DFT results

According to r2SCAN meta-GGA, CdTa2O6 (P42/mnm) has a B0 of 204 GPa. According to r2SCAN meta-GGA, trigonal HgW₂Se₂S₂ (P3̄m1, no. 164) has a calculated density of 8.70 g cm⁻³, a formation energy ΔEcp relative to the most competing phases of 21 meV per atom and an E_coh per atom of 4.54 eV per atom. According to r²SCAN+rVV10, tetragonal NaSrSiTe (P4̄, no. 81) has a magnetic moment of 0.00 μ_B/atom. At the r²SCAN+rVV10 level, GaAlS3 (Pnma) shows a calculated density of 3.12 g cm⁻³, a formation energy ΔEcp relative to the most competing phases of -3 meV per atom and an E_coh per atom of 4.24 eV per atom. According to HSE06 hybrid DFT, antifluorite Li2S (Fm-3m) has a calculated direct band gap of 5.35 eV. At the r²SCAN+rVV10 level, La2Sn2O7 (Fd-3m) shows a calculated density of 6.80 g cm⁻³, a formation energy ΔEcp relative to the most competing phases of -120 meV per atom and an E_coh per atom of 6.10 eV per atom. According to r²SCAN+rVV10, ZnInAsSe3 (Pmn21) has a heat of formation of -0.38 eV per atom. At the r²SCAN+U level, trigonal Ni₇FeGe₈Te₈O₄₈ (P3̄, no. 147) shows a calculated density of 6.15 g cm⁻³ and a formation energy ΔEcp relative to the most competing phases of 25 meV per atom. At the the study of doping limits (r²SCAN, against HSE06's band edges) level, orthorhombic Li₃InGeSe₅ (Pna2₁, no. 33) shows a p-type doping limit relative to the valence band maximum of 0.69 eV, an n-type doping limit below the conduction band minimum of 0.70 eV and a lesser of the p-type doping limit above EV and the n-type doping limit below EC of 0.69 eV. At the r2SCAN meta-GGA level, triclinic ScHf₆TaGe₁₆ (P1, no. 1) shows a B0 of 119 GPa. According to r2SCAN meta-GGA, monoclinic Lu₂O₂(O₂) (C2/m, no. 12) has an elongation of the equilibrium crystal shape of 1.12, a flatness of the Wulff polyhedron of 1.04, an area fraction of the dominant facet family in the Wulff shape of 59 %, an average surface energy of the equilibrium crystal shape of 1.11 J/m2, an energy of formation of a 5 nm nanocrystal of -3.077 eV per atom and a sphericity of the Wulff shape of 0.84. At the GGA-PBEsol level, tetragonal Li₂CoNiAl₄ (P4/mmm, no. 123) shows a magnetic moment of 0.00 μ_B/atom.